Simulation summary

## Ag solute at the bcc Mo Σ13 (510)[001] STGB, substituting for Mo, 1.32 solute atoms per nm²
PBEsol + Landauer transport results
remark: the same calculation in r2SCAN missed its lab check on pure metals' clean boundaries; may not be converged
excess specific resistance relative to the clean boundary: 0.208 fΩ m²
specific resistance: 0.768 fΩ m²
mean electron reflectivity: 49.4 %
Landauer G/A: 0.6431 ×10¹⁵ S/m²

## the gas-phase abstraction Ti(N(CH3)2)2Cl2 + SiH3 → Ti(N(CH3)2)2Cl + SiH3Cl
transition-state theory with Eckart tunneling on ωB97M-V//ωB97X-D3(BJ) results
remark: not checked against measurements; overstated, as the saddle lies below the reactants
log10 k$_{HPL}$ at 100 °C (k in cm³/molecule/s): -15.0
log10 k$_{HPL}$ at 200 °C (k in cm³/molecule/s): -14.9
log10 k$_{HPL}$ at 300 °C (k in cm³/molecule/s): -14.8
log10 k$_{HPL}$ at 400 °C (k in cm³/molecule/s): -14.7

## hydrolysis of the Si-Si bond in SiH(SiH$_{3}$)$_{2}$-SiH$_{3}$ (a cluster model of silicon) in aqueous solution, 6 further explicit waters, in pure water, associative path
ωB97M-V/SMD//B3LYP-D4 results
remark: this method missed its lab check
ΔG‡ at 25 °C (maximum rise in G from the reactants or any prior minimum): 140.2 kJ/mol
log10 of the per-bond transition state theory rate in s⁻¹ at 25 °C in pure H2O: -11.8

## H-Si(111) surface with each top Si atom singly terminated, etch step (*Si)3SiH + NF2(g) → (*Si)3Si• + NHF2(g) (NF2• taking H), 1.15 nm² cell
HSE06-D3(BJ)//r²SCAN+rVV10 results
remark: its k-points omit Γ, so the gap may be too wide
theoretical thin-slab energy gap before the reaction step, taking surface states into account: 1.85 eV
highest occupied level of the slab relative to the vacuum level before reaction: -5.27 eV
LUMO level of the slab before the etch step (E$_{vac}$ = 0): -3.42 eV
theoretical gap between the highest occupied and lowest unoccupied levels of the thin slab at the TS, including surface states: 1.26 eV
theoretical thin-slab band gap including surface states after the reaction step and removal of any gaseous product: 1.50 eV
top of the slab's occupied states relative to vacuum at the end of the step, with any evolved gas removed: -5.30 eV

## trigonal tantalum heminitride (P$\bar{3}$1m), lanthanum diffusing by the vacancy mechanism, on Ta's site, paired with a vacancy of Ta
optB86b-vdW on r²SCAN geometries results
remark: not checked against measurements; activation energies built on it missed their lab check
in-plane migration barrier, (001) plane: 4.27 eV
upper-bound activation energy for migration in three dimensions: 4.56 eV
energy of the highest solute–vacancy exchange transition state above the lowest-energy solute–vacancy pair: 4.27 eV

## amorphous indium zinc oxide with an atomic In:Zn ratio of 1:2, Zn atom (bonded to 5 O; 3.60 Å from the defect) at interstitial H (charge -1; as a hydroxyl; nearest metals Zn at 2.4 Å, Zn at 2.5 Å, In at 2.9 Å, Zn at 3.0 Å and In at 3.1 Å)
HSE06 on r²SCAN geometries results
remark: such values missed their lab check; a learned potential made the glass; it may ionize in a larger cell; metals trap two of the electrons, and in HSE06 such forms are almost never as stable as charge +1; includes a lasting rearrangement of the glass
C_Q (e²qQ/h) of ⁶⁷Zn: -14.8 MHz

## cubic gold dialuminide (Fm$\bar{3}$m), rhenium impurity atoms dissolved, rich limits set by the pure elements or spontaneous vacancies, ignoring other compounds
PBEsol on r²SCAN geometries results
remark: the same calculation in r2SCAN missed its lab check; a moment differs between the k-meshes; this route is in doubt
equilibrium activation energy for diffusion by the Al vacancy mechanism, relative to its most stable site (Au-rich limit): 2.43 eV
Al-rich equilibrium activation enthalpy of diffusion via V_Al, with its most stable site as the zero of energy: 5.14 eV

## reaction SiH$_{2}$Cl$_{2}$* → SiH$_{2}$Cl* + Cl* on Si-terminated NbSi$_{2}$(10$\bar{1}$2) precovered with 3.9 N(CH$_{3}$)$_{2}$ per nm², 1.53 nm² cell
harmonic transition-state theory on RPBE//rev-vdW-DF2 results
remark: an adsorbed state may be short-lived; it may split as it lands; the barrier may be far too high, as the path may not begin at the reactant's lowest pose; the layer rearranges into a higher form than its reference, and a lower one may exist; getting through the layer probably has a higher barrier; the saddle is mainly another motion than the bond's breaking; further bonds break past the saddle; the reactant is unbound in this method, so this means little
200 °C forward rate constant, log10(k/s⁻¹): -0.6
300 °C forward rate constant, log10(k/s⁻¹): 1.5
400 °C forward rate constant, log10(k/s⁻¹): 3.1

## dissociation of adsorbed CH2C(O)CCHCHC into adsorbed CHC(O)CCHCHC and H on Pt(111)
harmonic transition-state theory on optB88-vdW//rev-vdW-DF2 results
remark: the same calculation in rev-vdW-DF2 missed its lab check on barriers
200 °C forward rate constant, log10(k/s⁻¹): 7.2
300 °C forward rate constant, log10(k/s⁻¹): 8.2
400 °C forward rate constant, log10(k/s⁻¹): 9.0
log10 of the backward rate constant in site⁻¹ s⁻¹ at 300 °C and unit coverages: 6.6

## Mo$_{5}$Si$_{3}$ film grown by thermal ALD from successive MoF$_{5}$, Si$_{2}$Cl$_{6}$ and H$_{2}$ exposures, in that order, on Si-terminated Mo$_{5}$Si$_{3}$(110), doses: 10 Pa for 2 s then 100 Pa for 10 s then 100 Pa for 10 s, with 5 s purges
a mean-field microkinetic model on rev-vdW-DF2 (worse than guessing on published processes) results
remark: this model missed its lab check; growth from the precursor alone may be false; saturation is unsure, as dense layers rebuild the surface; no growth of Mo5Si3; that may be false, as this functional puts deposition too far uphill; the outcome rests on a by-product's vapour pressure, which is very unsure
net areal density of Mo atoms added per cycle at 100 °C: 0.00 atoms/nm²
net areal density of Si atoms added per cycle at 100 °C: 0.00 atoms/nm²

## an O vacancy holding one H in amorphous In-Al-Zn oxide (In:Al:Zn = 3:1:2), 10 sampled sites that can trap electrons, Fermi level at the conduction band minimum
HSE06 (relaxed in HSE06) results
remark: a learned potential made the glass; not checked against measurements
site fraction with stable q = +1: 100 %

## m-HfO$_{2}$($\bar{1}$11) chlorinated to 9.2 Cl per nm², reaction Hf* + 4 Cl* + 2 Hacnac(g) → Hf vacancy + HfCl2(acnac)2(g) + 2 HCl(g) (acnac = 4-iminopent-2-en-2-olate) at a top Hf atom (originally bonded to 4 O and 3 Cl), 1.31 nm² cell
ωB97M-V//r²SCAN+rVV10 results
remark: r2SCAN+rVV10 missed its lab check on which materials etch; includes the strain of a crowded layer; may include a rearrangement of the surface
overall reaction energy, normalised to the number of atoms removed: 0.90 eV